Computed values

We ran r²SCAN+rVV10 on a Si atom (in a molecule with no bond to the surface; bonded to 4 I) of intact adsorbed SiI4 on amorphous SiO$_2$ with 4.1 OH groups/nm² (surface coverage 0.69 nm⁻²) (remark: one small patch, and a learned potential made the glass; the surface is metastable, as it has a lower form) and found that its shortest bond length Si-I is 2.42 Å, its longest bond length Si-I is 2.46 Å and its height above the adsorbate-free surface's top heavy atom is 0.5 Å.